PET-OMat-S (machine-learned potential) run on rhombohedral Ti2TaNbC3 (11-20) in R3m, film thickness 6.2 Å finished: surface energy σ = 2.92 J m⁻²
DFT (PBEsol) run on In2PBi in I-42d, (110) surface, 6.7 Å film finished: surface energy σ = 0.49 J m⁻²
r2SCAN meta-GGA run on ScNiGa2 in Cmcm, (010) surface, 4.7 Å film finished: surface energy σ = 1.48 J m⁻²
HSE06 hybrid DFT run on trigonal Rb2NaRhCl6 (10-10) in P-3m1, film thickness 6.0 Å finished: surface energy σ = 0.10 J m⁻²
DFT (PBEsol) run on tetragonal Zr4CoPt (100) in I422, film thickness 13.0 Å finished: surface energy σ = 2.01 J m⁻²
PET-OMAD-S+D3(BJ) (machine-learned potential) run on monoclinic In2GaP2As (010) in Cm, film thickness 8.2 Å finished: surface energy σ = 0.92 J m⁻²
optB86b-vdW run on tetragonal Ir2Rh (001) in I41/amd, film thickness 5.7 Å (remark: doubtful: it includes the strain energy of another functional's geometry) finished: surface energy σ = 3.13 J m⁻²
rev-vdW-DF2 run on tetragonal PtCu3 (100) in I4/mmm, film thickness 7.4 Å (remark: doubtful: it includes the strain energy of another functional's geometry) finished: surface energy σ = 1.97 J m⁻²
HSE06 hybrid DFT run on tetragonal WPd5Cu4 (101) in P4/mmm, film thickness 11.0 Å (remark: doubtful: it includes the strain energy of another functional's geometry) finished: surface energy σ = 1.71 J m⁻²
DFT (PBEsol) run on CaY2Ru in P4/mmm, (110) surface, 12.0 Å film finished: surface energy σ = 0.97 J m⁻²
DFT-LDA run on cubic Zr3Al2O (001) in P4132, film thickness 5.5 Å (remark: doubtful: it includes the strain energy of another functional's geometry) finished: surface energy σ = 2.09 J m⁻²
DFT (PBEsol) run on hexagonal CoO (10-10) in P63mc, film thickness 14.9 Å (remark: not the ground state; doubtful: the result may have an error that comes from the set-up or the analysis) finished: surface energy σ = 0.15 J m⁻²
r2SCAN meta-GGA run on rhombohedral Ag2Cu2In (10-11) in R-3m, film thickness 7.5 Å finished: surface energy σ = 0.61 J m⁻²
rSCAN run on rhombohedral Pb4GeTe5 (11-20) in R-3m, film thickness 8.9 Å (remark: doubtful: it includes the strain energy of another functional's geometry) finished: surface energy σ = 0.23 J m⁻²
r²SCAN+SOC run on tetragonal V3Mo2Ru (110) in P4/mmm, film thickness 8.5 Å (remark: doubtful: it includes the strain energy of another functional's geometry) finished: surface energy σ = 2.92 J m⁻²
HSE06 hybrid DFT run on rhombohedral B2PSb (11-20) in R3m, film thickness 8.6 Å (remark: doubtful: it includes the strain energy of another functional's geometry) finished: surface energy σ = 1.17 J m⁻²
BEEF-vdW run on monoclinic WGeAs (110) in C2/m, film thickness 12.1 Å (remark: doubtful: it includes the strain energy of another functional's geometry) finished: surface energy σ = 1.46 J m⁻²
DFT (PBEsol) run on tetragonal Y3Pd2Al (101) in P4/mmm, film thickness 9.9 Å finished: surface energy σ = 1.52 J m⁻²
PET-OMAD-S (machine-learned potential) run on cubic HgSnBi2 (110) in Fm-3m, film thickness 13.5 Å finished: surface energy σ = 0.32 J m⁻²
r2SCAN meta-GGA run on Sr4Mg3Ag in P4/mmm, (110) surface, 8.6 Å film finished: surface energy σ = 0.54 J m⁻²
optB86b-vdW run on hexagonal IrB (11-20) in P-6m2, film thickness 13.6 Å (remark: doubtful: it includes the strain energy of another functional's geometry) finished: surface energy σ = 2.63 J m⁻²
DFT (PBEsol) run on cubic Y2RuNi (110) in Fm-3m, film thickness 4.7 Å finished: surface energy σ = 1.28 J m⁻²
DFT (PBEsol) run on trigonal WCr3Al2C2 (11-20) in P3m1, film thickness 4.3 Å finished: surface energy σ = 2.88 J m⁻²
HSE06 hybrid DFT run on monoclinic SrAgVTe3 (010) in P21/m, film thickness 4.2 Å (remark: doubtful: it includes the strain energy of another functional's geometry) finished: surface energy σ = 0.29 J m⁻²
DFT (PBEsol) run on cubic SrMgLaIn (110) in F-43m, film thickness 5.6 Å finished: surface energy σ = 0.63 J m⁻²
DFT (PBEsol) run on orthorhombic ScRhAs (001) in Pnma, film thickness 7.5 Å finished: surface energy σ = 1.85 J m⁻²
DFT (PBEsol) run on α-TeVO4 (001), film thickness 18.1 Å finished: surface energy σ = 0.54 J m⁻²
r²SCAN+D3(BJ)-ATM run on cubic MgScZrIr (110) in F-43m, film thickness 18.8 Å (remark: doubtful: the cells may differ in a second way, such as a distortion that only some of them made, so their differences needn't come from the stated change) finished: surface energy σ = 1.20 J m⁻²
r2SCAN meta-GGA run on rhombohedral Bi2Sb2Te3 (11-20) in R-3m, film thickness 8.7 Å finished: surface energy σ = 0.34 J m⁻²
r2SCAN meta-GGA run on Ti4NbGe3 in I4/mcm, (100) surface, 10.0 Å film finished: surface energy σ = 2.19 J m⁻²
HISS run on rhombohedral ordered Sc0.2In0.6Ga0.2N (11-20) in R3m, film thickness 6.9 Å (remark: doubtful: it includes the strain energy of another functional's geometry) finished: surface energy σ = 1.56 J m⁻²
DFT-LDA run on tetragonal Np2Pt2In (100) in P4/mbm, film thickness 3.8 Å (remark: not the ground state; doubtful: it includes the strain energy of another functional's geometry) finished: surface energy σ = 1.71 J m⁻²